{"formula": "B2 Cr1 Nb2", "sg": "P4/mbm, No. 127", "xc": "r2SCAN meta-GGA", "remark": "metallic, and in good metals electrons carry most of the heat", "bulk over shear modulus": 1.33, "longitudinal sound speed [km/s]": 8.43, "transverse sound speed [km/s]": 5.16, "mean sound speed [km/s]": 5.70, "Debye temperature [K]": 753, "minimum lattice thermal conductivity [W/(m K)]": 2.1}
{"formula": "Ti5NbRh6", "sg": "Immm", "xc": "r2SCAN meta-GGA", "remark": "metallic, and in good metals electrons carry most of the heat", "bulk over shear modulus": 2.71, "longitudinal sound speed [km/s]": 5.97, "transverse sound speed [km/s]": 2.97, "mean sound speed [km/s]": 3.33, "Debye temperature [K]": 403, "minimum lattice thermal conductivity [W/(m K)]": 1.1}
{"formula": "TiRuP", "sg": "P-62m", "xc": "r2SCAN meta-GGA", "remark": "metallic, and in good metals electrons carry most of the heat", "bulk over shear modulus": 2.16, "longitudinal sound speed [km/s]": 7.23, "transverse sound speed [km/s]": 3.87, "mean sound speed [km/s]": 4.32, "Debye temperature [K]": 539, "minimum lattice thermal conductivity [W/(m K)]": 1.5}
{"formula": "Pt3 Rh1 Sc2 Si4", "sg": "P-4m2, No. 115", "xc": "r2SCAN meta-GGA", "remark": "metallic, and in good metals electrons carry most of the heat", "bulk over shear modulus": 3.04, "longitudinal sound speed [km/s]": 5.28, "transverse sound speed [km/s]": 2.53, "mean sound speed [km/s]": 2.84, "Debye temperature [K]": 336, "minimum lattice thermal conductivity [W/(m K)]": 0.91}
{"formula": "Al2 Er1 Ni1", "sg": "Cmcm, No. 63", "xc": "r2SCAN meta-GGA", "remark": "metallic, and in good metals electrons carry most of the heat", "bulk over shear modulus": 1.55, "longitudinal sound speed [km/s]": 5.31, "transverse sound speed [km/s]": 3.13, "mean sound speed [km/s]": 3.47, "Debye temperature [K]": 400, "minimum lattice thermal conductivity [W/(m K)]": 0.97}
{"formula": "O7 Sn2 Zn3", "sg": "Cmc21, No. 36", "xc": "r2SCAN meta-GGA", "bulk over shear modulus": 2.33, "longitudinal sound speed [km/s]": 6.52, "transverse sound speed [km/s]": 3.41, "mean sound speed [km/s]": 3.81, "Debye temperature [K]": 509, "minimum lattice thermal conductivity [W/(m K)]": 1.5}
{"formula": "NbFeCoZn", "sg": "F-43m", "xc": "r2SCAN meta-GGA", "remark": "metallic, and in good metals electrons carry most of the heat", "bulk over shear modulus": 1.87, "longitudinal sound speed [km/s]": 5.60, "transverse sound speed [km/s]": 3.13, "mean sound speed [km/s]": 3.49, "Debye temperature [K]": 439, "minimum lattice thermal conductivity [W/(m K)]": 1.2}
{"formula": "VRuP2", "sg": "Pmc21", "xc": "r2SCAN meta-GGA", "remark": "metallic, and in good metals electrons carry most of the heat", "bulk over shear modulus": 1.57, "longitudinal sound speed [km/s]": 7.05, "transverse sound speed [km/s]": 4.14, "mean sound speed [km/s]": 4.58, "Debye temperature [K]": 574, "minimum lattice thermal conductivity [W/(m K)]": 1.5}
{"formula": "Ga4 Hg1 Sb4 Se1", "sg": "R3m, No. 160", "xc": "r2SCAN+rVV10", "bulk over shear modulus": 1.82, "longitudinal sound speed [km/s]": 3.95, "transverse sound speed [km/s]": 2.23, "mean sound speed [km/s]": 2.48, "Debye temperature [K]": 241, "minimum lattice thermal conductivity [W/(m K)]": 0.50}
{"formula": "As2 Cu3 Na2 Rb1", "sg": "R-3m, No. 166", "xc": "r2SCAN meta-GGA", "bulk over shear modulus": 1.53, "longitudinal sound speed [km/s]": 3.48, "transverse sound speed [km/s]": 2.06, "mean sound speed [km/s]": 2.28, "Debye temperature [K]": 244, "minimum lattice thermal conductivity [W/(m K)]": 0.54}
{"formula": "Al2 Ba1 Te4", "sg": "P4/nbm, No. 125", "xc": "r2SCAN+rVV10", "bulk over shear modulus": 1.66, "longitudinal sound speed [km/s]": 3.17, "transverse sound speed [km/s]": 1.83, "mean sound speed [km/s]": 2.03, "Debye temperature [K]": 185, "minimum lattice thermal conductivity [W/(m K)]": 0.35}
{"formula": "Au1 Ca5 Pt4", "sg": "P4/mmm, No. 123", "xc": "r2SCAN meta-GGA", "remark": "metallic, and in good metals electrons carry most of the heat", "bulk over shear modulus": 2.24, "longitudinal sound speed [km/s]": 3.56, "transverse sound speed [km/s]": 1.88, "mean sound speed [km/s]": 2.10, "Debye temperature [K]": 226, "minimum lattice thermal conductivity [W/(m K)]": 0.53}
{"formula": "MoMn2P12", "sg": "C2/c", "xc": "r2SCAN meta-GGA", "bulk over shear modulus": 1.14, "longitudinal sound speed [km/s]": 8.57, "transverse sound speed [km/s]": 5.45, "mean sound speed [km/s]": 5.99, "Debye temperature [K]": 732, "minimum lattice thermal conductivity [W/(m K)]": 1.8}
{"formula": "Ag2 Ir3 O8", "sg": "C2/m, No. 12", "xc": "r2SCAN meta-GGA", "bulk over shear modulus": 3.39, "longitudinal sound speed [km/s]": 3.62, "transverse sound speed [km/s]": 1.66, "mean sound speed [km/s]": 1.88, "Debye temperature [K]": 237, "minimum lattice thermal conductivity [W/(m K)]": 0.70}
{"formula": "HfFe4Cu", "sg": "F-43m", "xc": "r2SCAN meta-GGA", "remark": "metallic, and in good metals electrons carry most of the heat", "bulk over shear modulus": 1.92, "longitudinal sound speed [km/s]": 5.19, "transverse sound speed [km/s]": 2.88, "mean sound speed [km/s]": 3.21, "Debye temperature [K]": 402, "minimum lattice thermal conductivity [W/(m K)]": 1.1}
{"formula": "Bi2O3", "sg": "P21/c", "xc": "r2SCAN meta-GGA", "bulk over shear modulus": 1.43, "longitudinal sound speed [km/s]": 2.80, "transverse sound speed [km/s]": 1.68, "mean sound speed [km/s]": 1.86, "Debye temperature [K]": 216, "minimum lattice thermal conductivity [W/(m K)]": 0.52, "observed": "Bi2O3 (α, P21/c): Debye temperature 316 K"}
{"formula": "Cr4Al11", "sg": "P-1", "xc": "r2SCAN meta-GGA", "remark": "metallic, and in good metals electrons carry most of the heat", "bulk over shear modulus": 1.32, "longitudinal sound speed [km/s]": 7.26, "transverse sound speed [km/s]": 4.46, "mean sound speed [km/s]": 4.92, "Debye temperature [K]": 596, "minimum lattice thermal conductivity [W/(m K)]": 1.5}
{"formula": "C26H30Cu2N4O10", "sg": "P-1, No. 2", "xc": "r2SCAN+rVV10", "bulk over shear modulus": 2.42, "longitudinal sound speed [km/s]": 4.11, "transverse sound speed [km/s]": 2.12, "mean sound speed [km/s]": 2.38, "Debye temperature [K]": 338, "minimum lattice thermal conductivity [W/(m K)]": 1.1}
{"formula": "Ga1 Pd2 Rh1 Sc4", "sg": "R-3m, No. 166", "xc": "r2SCAN meta-GGA", "remark": "metallic, and in good metals electrons carry most of the heat", "bulk over shear modulus": 2.87, "longitudinal sound speed [km/s]": 5.09, "transverse sound speed [km/s]": 2.48, "mean sound speed [km/s]": 2.79, "Debye temperature [K]": 318, "minimum lattice thermal conductivity [W/(m K)]": 0.82}
{"formula": "Cu4 Ga3 La2 Sn1", "sg": "P-4m2, No. 115", "xc": "r2SCAN meta-GGA", "remark": "metallic, and in good metals electrons carry most of the heat", "bulk over shear modulus": 2.10, "longitudinal sound speed [km/s]": 4.46, "transverse sound speed [km/s]": 2.40, "mean sound speed [km/s]": 2.68, "Debye temperature [K]": 299, "minimum lattice thermal conductivity [W/(m K)]": 0.72}
{"formula": "Al4 Fe1 Sc2 Si2", "sg": "I4/mmm, No. 139", "xc": "r2SCAN meta-GGA", "remark": "metallic, and in good metals electrons carry most of the heat", "bulk over shear modulus": 1.59, "longitudinal sound speed [km/s]": 7.42, "transverse sound speed [km/s]": 4.33, "mean sound speed [km/s]": 4.81, "Debye temperature [K]": 561, "minimum lattice thermal conductivity [W/(m K)]": 1.4}
{"formula": "Sr3Fe2Ge3O12", "sg": "Ia-3d", "xc": "r2SCAN+U", "bulk over shear modulus": 1.89, "longitudinal sound speed [km/s]": 6.70, "transverse sound speed [km/s]": 3.73, "mean sound speed [km/s]": 4.15, "Debye temperature [K]": 531, "minimum lattice thermal conductivity [W/(m K)]": 1.5}
{"formula": "K3Ge(OH)S3·H2O", "sg": "P-1, No. 2", "xc": "r2SCAN meta-GGA", "bulk over shear modulus": 1.81, "longitudinal sound speed [km/s]": 3.81, "transverse sound speed [km/s]": 2.15, "mean sound speed [km/s]": 2.39, "Debye temperature [K]": 265, "minimum lattice thermal conductivity [W/(m K)]": 0.63}
{"formula": "C30H30Er2N2O16", "sg": "P-1", "xc": "r2SCAN+rVV10", "bulk over shear modulus": 2.34, "longitudinal sound speed [km/s]": 4.13, "transverse sound speed [km/s]": 2.15, "mean sound speed [km/s]": 2.41, "Debye temperature [K]": 337, "minimum lattice thermal conductivity [W/(m K)]": 1.0}